First-principles data

compound & symmetry & case & functional & remark & result \\
\hline
TiN(111), with a full layer of O in the places of the next N, after adsorbing 12.9 F per nm² & - & reaction HF(g) → F(surface) + 1/2 H2(g), lateral cell area of 0.93 nm² & rev-vdW-DF2//r2SCAN+rVV10 & not checked against measurements; a rebuilt layer, which a real surface needn't reach & mean energy change of the reaction on going from zero to this coverage -0.68 eV \\
a-SiO₂ with a surface OH coverage of 4.1 per nm² & - & reaction [C4H12NSi]* + Mo(C6H6)2 → [C4H12NSi]Mo(C6H6)* + C6H6 at a full inhibitor layer of bis(dimethylamino)dimethylsilane (bound by SiMe2(NMe2)2 + H* → SiC4H12N* + C2H7N; 2.1 per nm²), 10 Pa gas pressure, 1.45 nm² cell & transition-state theory on rev-vdW-DF2//r2SCAN+rVV10 & not checked against measurements; from a constrained structure, not a true saddle; one patch of a glass that a learned potential made; the slab has a lower form; with estimated vibrations & activation energy for reaction out of the adsorbed state from the Arrhenius equation at 250 °C 1.82 eV; decadic logarithm of the rate coefficient in s⁻¹ for reaction out of the adsorbed state at 250 °C -5.5 \\
cyclopentadienyl (Cp) adlayer on Ru(0001) & - & simulation cell of 1.02 nm² in the surface plane & RPBE//rev-vdW-DF2 & not checked against measurements & mean energy of formation per adsorbate from CH₄(g) and H₂(g) at 1.0 per nm² 5.51 eV; mean energy of formation per adsorbate from CH₄(g) and H₂(g) at 2.0 per nm² 5.69 eV; mean energy of formation per adsorbate from CH₄(g) and H₂(g) at 2.9 per nm² 5.93 eV; mean energy of formation per adsorbate from CH₄(g) and H₂(g) at 3.9 per nm² 6.40 eV \\
amorphous InGaZnO4 (cooled at 270 K/ps) & - & H atom (of a hydroxyl; nearest O at 0.978 and 1.86 Å; its O has Zn at 2.06 Å (which has 4 O), In at 2.11 Å (5 O), Zn at 2.26 Å (5 O)) at interstitial H (charge +1; as a hydroxyl; nearest metals Zn at 2.2 Å, Ga at 2.4 Å, Zn at 2.6 Å, Zn at 2.7 Å and In at 2.7 Å) & HSE06 on r2SCAN geometries & such values missed their lab check, which had only other elements; a learned potential made the glass & nuclear quadrupole coupling constant C_Q of ²H 0.248 MHz; η (EFG) 0.13 \\
am-In₂O₃ & - & In atom (bonded to 4 O; to 5 O without the defect; 2.72 Å from the defect) at interstitial H (charge -1; as H on metal; nearest metals In at 1.9 Å, In at 1.9 Å, In at 2.7 Å, In at 2.7 Å and In at 3.4 Å) & r2SCAN meta-GGA & such values missed their lab check, which had only other elements; a learned potential made the glass; usually not the lowest form at this charge; includes a lasting rearrangement of the glass; the sign means little, as η is near 1 & ¹¹⁵In nuclear quadrupole coupling constant (C_Q) 278 MHz; η (EFG) 0.94 \\
a-Al₂O₃ with a surface OH coverage of 7.2 per nm² & - & reaction O-H* + MoCp2H2 → O-MoH2(C5H5)* + CpH (MoCp2H2 = bis(cyclopentadienyl)dihydridomolybdenum) at a full inhibitor layer of acetylacetone (enol) (bound by Hacac + OH* → C5H7O2* + H2O; 3.6 per nm²), less one molecule per cell,, lateral cell area: 1.11 nm² & rev-vdW-DF2//r2SCAN+rVV10 & not checked against measurements; one patch of a glass that a learned potential made; the separated products may be too high; the slab has a lower form & energy of the separated products relative to the separated reactants 1.50 eV \\
amorphous Si₃N₄ film surface with NH₂ and NH site densities of 4.3 and 4.3 nm⁻², respectively & - & tetraisopropoxohafnium adsorbed on a full inhibitor layer of acetic acid (bound by AcOH + NH2* → C2H3O2* + NH3; 4.3 per nm²), 10 Pa gas pressure, 1.16 nm² cell & transition-state theory on rev-vdW-DF2//r2SCAN+rVV10 & not checked against measurements; crowded by its periodic images; one patch of a glass that a learned potential made; the slab has a lower form; with estimated vibrations & log10(θ) at adsorption-desorption equilibrium for the intact molecule, 250 °C, reactions ignored -11.8 \\
indium zinc oxide (amorphous, 1 In per 3 Zn) & - & O atom (of a hydroxyl; neighbours Zn at 2.09 Å (which has 4 O), Zn at 2.13 Å (5 O), In at 2.19 Å (6 O); H at 0.976 Å; 0.98 Å from the defect) at interstitial H (charge -1; as a hydroxyl; nearest metals Zn at 2.3 Å, Zn at 2.5 Å, Zn at 2.6 Å, In at 2.7 Å and Zn at 3.0 Å) & r2SCAN meta-GGA & not checked against measurements; a learned potential made the glass; it may ionize in a larger cell; metals trap two of the electrons, and in HSE06 such forms are almost never as stable as charge +1; without the cell's charged background, about 0.2 eV higher per unit of positive charge; with the core hole its sign may differ & initial-state oxygen 1s core-electron binding energy minus its mean value in the film without defects 1.02 eV; initial-state ΔBE(O 1s) vs. the same atom without the defect 0.66 eV \\
ionizing electron–molecule collision e + Cu(PH₃) → PH₃ + Cu⁺ + 2e in the gas phase & - & - & CCSD(T)//ωB97X-D3(BJ) & not checked against measurements & thermochemical threshold Eth(0 K) 8.22 eV \\
single Mo adatom on freestanding monolayer graphene with a divacancy edged by 4 alternating N and O dopants & - & relaxed adsorption geometry & r2SCAN+rVV10 & the spin state depends on the k-mesh & Hirshfeld magnetic moment of Mo 3.23 Bohr magnetons; total magnetic moment 3.99 Bohr magnetons \\
freestanding HfO₂ membrane with (001) faces and 3 cation layers, derived from the polar oIII polymorph (Pca2_1) & - & polar axis: c, adsorbates: none & HSE06 on r2SCAN+rVV10 geometries & not checked against measurements; it may have no barrier to the lower form; only metastable; the k-mesh can miss a band edge & electron affinity from the bulk CBM at the positive polar surface 0.84 eV; χ (bulk CBM, P⁻ surface) 3.64 eV \\
CH₃CO on Zn-precovered Ir(111) (15.5 Zn/nm²) & - & simulation cell of 1.03 nm² in the surface plane & r2SCAN+rVV10//rev-vdW-DF2 & the same calculation in rev-vdW-DF2 missed its lab check on clean surfaces & formation energy relative to CH₄(g), H₂O(g) and H₂(g) 2.93 eV; shift in adsorption energy vs. the clean surface (positive if weaker) 1.56 eV \\
gas-phase reaction Al(MeCp)I2 → AlI2 + MeCp & - & - & a collision-limit estimate on PBE0-D3(BJ) with Lindemann falloff & not checked against measurements & log k upper limit (base 10, k in s⁻¹) at 300 °C and 100 Pa N₂ -8.5 \\
near-interface N dangling bond back-bonded to two Si for Si₃N₄ on polar GaN faces & - & 1.8 Å into the amorphous Si3N4 from interface 2, the N face, (000-1), of GaN against Si3N4, total charge 0, reaction: N-H → bare N + H on a nearby anion & r2SCAN meta-GGA & one path at one site in one model; not checked against measurements & activation energy of the forward reaction 1.18 eV; activation energy of the reverse reaction 1.10 eV; ΔE = E_final − E_initial 0.08 eV \\
atomic chlorine on the bare Ni(111) surface & - & coverage of 1.20 nm⁻² & rev-vdW-DF2 & - & shortest adsorbate–surface Cl–Ni distance 2.27 angstrom \\
NO-covered Pt(111) & - & simulation cell of 1.29 nm² in the surface plane & harmonic free energies on RPBE//rev-vdW-DF2 & rough, and ignores reactions & equilibrium adsorbate coverage at 200 °C, p(NO) = 10 Pa 2.3 per nm²; equilibrium adsorbate coverage at 300 °C, p(NO) = 10 Pa 0.0 per nm²; equilibrium adsorbate coverage at 400 °C, p(NO) = 10 Pa 0.0 per nm² \\
CH₃CH₂CH₂CH₂* → CH₃CH₂CHCH₂* + H* on Rh(211) & - & - & harmonic transition-state theory on r2SCAN+rVV10//rev-vdW-DF2 & the same calculation in rev-vdW-DF2 missed its lab check on barriers; the slab's lower magnetic state isn't used & log10 of the forward rate constant in s⁻¹ at 200 °C 13.0; log10 of the forward rate constant in s⁻¹ at 300 °C 13.1; log10 of the forward rate constant in s⁻¹ at 400 °C 13.1; log10 of the site-normalized backward rate constant in s⁻¹ at unit coverages, 300 °C 6.9 \\
Σ5 (430)/(100)[001] asymmetric tilt grain boundary in fluorite CoSi2 & - & - & r2SCAN + Landauer transport & this method missed its lab check on pure metals' clean boundaries & areal resistance 2.50 fΩ m²; mean electron reflectivity seen from the (430) grain 66.7 %; mean electron reflectivity seen from the (100) grain 66.3 %; G/A (Landauer) 0.2663 ×10¹⁵ S/m² \\
gas-phase dissociative ionization e⁻ + phenol → OPh + H⁺ + 2 e⁻ & - & - & PBE0-D3(BJ)//ωB97X-D3(BJ) & - & thermochemical threshold Eth(0 K) 17.19 eV \\
amorphous In-Ga-Zn oxide (In:Ga:Zn = 4:1:1) & - & In atom (neighbours O at 2.01, 2.12, 2.16, 2.16 and 2.21 Å; nearest metal In at 3.08 Å; 3.91 Å from the defect) at an O vacancy (charge +1; the missing O was bonded to 3 In and 1 Zn; nearest metals In at 2.2 Å, In at 2.3 Å, Zn at 2.6 Å, In at 2.6 Å and Ga at 3.3 Å) & LAK on r2SCAN geometries & not checked against measurements; a learned potential made the glass; it may ionize in a larger cell; the isotropic part lacks core polarization; this form is never the stable one in HSE06 & isotropic part of the ¹¹⁵In hyperfine tensor 165 MHz; smallest-magnitude principal value of the ¹¹⁵In hyperfine tensor 163 MHz; principal hyperfine parameter Aii of ¹¹⁵In (second largest in magnitude) 164 MHz; A_max(¹¹⁵In) (hyperfine principal value of largest magnitude) 169 MHz \\
isolated neutral Xe–Hg diatomic system & - & collision: head-on, energy: CM frame, electronic state: lowest found & scalar-relativistic MP2 & not checked against measurements & minimum internuclear distance at a collision energy of 1 eV 2.703 angstrom; minimum internuclear distance at a collision energy of 3 eV 2.344 angstrom; minimum internuclear distance at a collision energy of 10 eV 1.954 angstrom; minimum internuclear distance at a collision energy of 30 eV 1.631 angstrom; minimum internuclear distance at a collision energy of 100 eV 1.312 angstrom; minimum internuclear distance at a collision energy of 300 eV 1.051 angstrom \\
wurtzite AlN & - & H atom occupying a N lattice site, off-site H (H_i-vacancy-like), q = -1, spin moment 1 μB per defect, n_def = 1×10²⁰ cm⁻³, carrier scattering not included & PBEsol (partly with r2SCAN force constants) + T-matrix and Boltzmann transport & the same calculation in r2SCAN missed its lab check on dopants that give free carriers; the defect's scattering is probably a little low; leaves out scattering by the defect's spin or reorientation; the change in the bonds probably reaches beyond the atoms calculated; from a small supercell, whose images affect the defect strongly & κL (⊥ c, 300 K) 104 W m-1 K-1; phonon thermal conductivity parallel to the c-axis at T = 300 K 99.6 W m-1 K-1 \\
gas-phase reaction ZrCl(OiPr)3 → ZrCl(OiPr)2 + OiPr & - & - & PBE0-D3(BJ) & not checked against measurements & bond-breaking enthalpy at 298 K 468.9 kJ mol⁻¹; ΔS_rxn at 298 K and 1 bar 192 J/(mol K) \\
Cl_S in free-standing monolayer 2H-WS₂ under 2% biaxial tensile strain & - & - & rev-vdW-DF2 & depends on the cell's size; a carrier spreads over the cell; a lower bound, as the guest's own compounds aren't counted; not checked against measurements & neutral-state formation energy, W-rich, relative to Cl₂ gas for Cl 0.22 eV; neutral-state formation energy, S-rich, relative to Cl₂ gas for Cl 1.45 eV \\
c-BN & - & As atom occupying a N lattice site, +2 charge state, excluding phonon scattering by free carriers & HSE06 (partly with r2SCAN force constants) + T-matrix and Boltzmann transport & the same calculation in r2SCAN missed its lab check on dopants that give free carriers; the defect's scattering is probably a little low; rough, as its electronic state depends on the k-points; the force constants are rough & lattice thermal conductivity at 300 K for a defect concentration of 1 × 10¹⁷ cm⁻³ 898 W m-1 K-1; phonon heat conductivity for 1 × 10¹⁸ defects per cubic centimetre at 300 K 848 W m-1 K-1; phononic thermal conductivity at 300 K with 1 × 10¹⁹ defects per cubic centimetre 630 W m-1 K-1; lattice thermal conductivity (LTC) with 1 × 10^20 defects/cm^3 at T = 300 K 268 W m-1 K-1 \\
dissociative ionization of gas-phase SnF₄ by electron impact to give SnF₃⁺ + F + 2e⁻ & - & - & r2SCAN-D4//ωB97X-D3(BJ) & not checked against measurements & thermochemical threshold Eth(0 K) 14.67 eV \\
a free-standing (011) film of 16 cation layers cut from monoclinic (P21/c) ZrO2 & - & bare & r2SCAN+rVV10 & not checked against measurements & average Bader charge per cation in cation layer 7 from each surface, both sides averaged 2.67 e; average Bader charge per cation in cation layer 8 from each surface, both sides averaged 2.67 e \\
gas-phase reaction BMe(NMe2)2 → B(NMe2)2 + Me & - & - & a collision-limit estimate on ωB97M-V//PBE0-D3(BJ) & not checked against measurements & log₁₀ of the upper-bound high-pressure-limit rate coefficient in s⁻¹ at 200 °C -28.7; log₁₀ of the upper-bound high-pressure-limit rate coefficient in s⁻¹ at 300 °C -20.4; log₁₀ of the upper-bound high-pressure-limit rate coefficient in s⁻¹ at 400 °C -14.6 \\
clean Ge(001)-(2×1) surface & - & reaction Si (second layer) + Ge (top layer) → Si (top layer) + Ge (second layer) (direct exchange between the top two layers; the two bonded atoms swap places directly, with no adatom or vacancy to help), 2.56 nm² slab cell & RPBE//r2SCAN+rVV10 & not checked against measurements & activation energy Ea 1.42 eV; reverse reaction barrier 1.07 eV \\
zinc-blende InP & F4̄3m, cubic & Fe atom occupying an In lattice site, charge-neutral, N↑ − N↓ = 5 & r2SCAN + T-matrix and Boltzmann transport & this method missed its lab check; leaves out scattering by the defect's spin or reorientation & lattice thermal conductivity at 300 K for a defect concentration of 1 × 10¹⁷ cm⁻³ 64.1 W m-1 K-1; phonon heat conductivity for 1 × 10¹⁸ defects per cubic centimetre at 300 K 63.5 W m-1 K-1; phononic thermal conductivity at 300 K with 1 × 10¹⁹ defects per cubic centimetre 57.9 W m-1 K-1; lattice thermal conductivity (LTC) with 1 × 10^20 defects/cm^3 at T = 300 K 36.2 W m-1 K-1; phononic thermal conductivity at 300 K with 1 × 10²¹ defects per cubic centimetre 15.1 W m-1 K-1 \\
gas-phase DEA reaction IrH(PF₃)₂ + e⁻ → Ir(PF₃)₂⁻ + H & - & - & r2SCAN-D4//ωB97X-D3(BJ) & not checked against measurements & thermochemical threshold Eth(0 K) 0.45 eV \\
overlayer of NH on Si-terminated C54-phase TiSi₂(111) & - & simulation cell of 1.36 nm² in the surface plane & r2SCAN+rVV10//rev-vdW-DF2 & not checked against measurements; the surface itself rearranges & mean energy of formation per adsorbate from NH₃(g) and H₂(g) at 2.2 per nm² -0.51 eV; mean energy of formation per adsorbate from NH₃(g) and H₂(g) at 4.4 per nm² -0.47 eV; mean energy of formation per adsorbate from NH₃(g) and H₂(g) at 11.0 per nm² -0.50 eV; mean energy of formation per adsorbate from NH₃(g) and H₂(g) at 13.2 per nm² -0.53 eV; mean energy of formation per adsorbate from NH₃(g) and H₂(g) at 15.4 per nm² -0.52 eV; mean energy of formation per adsorbate from NH₃(g) and H₂(g) at 16.1 per nm² -0.51 eV \\